Calculated properties

amorphous HfO2 with 6.7 OH per 100 Å² of surface, reaction O-H* + GaCl3 → O-GaCl2* + HCl, 1.19 nm² supercell by r²SCAN+rVV10 (remark: not checked against measurements; one patch of a glass that a learned potential made) -> reaction energy from the separated reactants to the separated products -0.84 eV
clean (0001) facet of Co, reaction Hf(NEtMe)4 → Hf(NEtMe)3* + NEtMe* (Hf(NEtMe)4 = tetrakis(ethylmethylamido)hafnium), 1.47 nm² supercell by rev-vdW-DF2//r²SCAN+rVV10 (remark: not checked against measurements) -> reaction energy before product desorption, relative to the separated reactants, with the surface annealed -2.57 eV
TiN(100) (clean surface), reaction [C4H3S]* + Mo(CO)6 → [C4H3S]Mo(CO)5* + CO at a full inhibitor layer of thiophene (bound by thiophene → C4H3S* + ½ H2; 3.9 per nm²), less one molecule per cell,, 1.78 nm² supercell by rev-vdW-DF2//r²SCAN+rVV10 (remark: not checked against measurements) -> reaction energy from the separated reactants to the separated products 0.69 eV
clean (111) facet of Cu, reaction HfCl4 → HfCl3* + Cl* at a full inhibitor layer of CF3C2H4SH (bound by CF3C2H4SH → C3H4SF3* + ½ H2; 6.1 per nm²), 1.48 nm² supercell by r²SCAN+rVV10 (remark: not checked against measurements; a surface atom is drawn up, over an unknown barrier) -> ΔEr for forming the adsorbed products from the non-interacting reactants 2.68 eV